Simulation summary

| Compound | Space group | System | Method | Remark | Result |
|---|---|---|---|---|---|
| ordered Hf0.5Ti0.5O2 | P-1 | - | DFT-r2SCAN | - | κ_L along a at 300 K (BTE, r2SCAN) 5.72 W/m·K; κ_L along b at 300 K (r2SCAN, phonon BTE) 6.01 W/m·K; lattice contribution to the c-axis thermal conductivity at 300 K from Boltzmann transport theory at the r2SCAN level 4.34 W/m·K; Λ_50 at 300 K (phonon BTE, r2SCAN) 25.0 nm; isotope-pure κ_ph at T = 300 K, averaged over directions (BTE, r2SCAN) 5.40 W/m·K; r2SCAN BTE 4ph share of heat-carrying phonon scattering at T = 300 K 4.3 % |
| As2 Mg1 Zn2 | P42/nmc | - | DFT-HSE06 | - | theoretical band gap 1.28 eV |
| Al2 Mo1 | P6222 | - | DFT-r2SCAN | - | principal plasma energy ratio ħω_p,mid/ħω_p,max 0.84; flat-surface solar absorptance 46 %; light transmittance τ_v of a layer of thickness 10 nm under daylight illumination 50 %; plasmonic FOM (−Re ε/Im ε) at 300 nm 0.00; reflectivity at 300 nm 36 %; difference in %R between polarizations (λ = 300 nm) 2 points |
| Cr1 Ni1 O2 | P21/m | wavelength: 633, thickness: 10 | DFT-r2SCAN | only rough, in a semimetal | principal plasma energy ratio ħω_p,mid/ħω_p,max 0.93 |